First-principles data

an In dangling bond (backed by two As and one O) with added OH near the interface of HfO2 on In-terminated InAs(001) (0.2 Å into the InAs from interface 1, the upper cation-terminated (001) face of InAs against HfO2) was studied in r2SCAN meta-GGA (remark: one site in one model; shallow levels aren't counted; a lower structure may be missing; the passivant also bonds to other atoms; a nearby site is lower; a lower state of another sort isn't counted), where its stable charge across the gap of InAs equals 0.00 e.